According to r2SCAN+SOC, ZrAuGa2 (P4/mmm) (external pressure of 1.5 GPa) has a density of states N(E) averaged over approximately E_F ± 0.2 eV of 0.337 states/eV per atom and an average v_F of 6.724 10⁵ m/s.
At the PET-OMAD-S (machine-learned potential) level, GaAl2As3 (Immm) shows an atomic volume of 18.3 Å³/atom.
According to GAM, CuAuSn (R-3m) (on the lattice of CuInSn) has a density of states N(E) averaged over approximately E_F ± 0.2 eV of 0.412 states/eV per atom.
At the PET-OMAD-S (machine-learned potential) level, Mg6Ir2Cu (P-3m1) shows a min. optical phonon freq. at Γ (imag. as negative) of 47.63 cm^-1.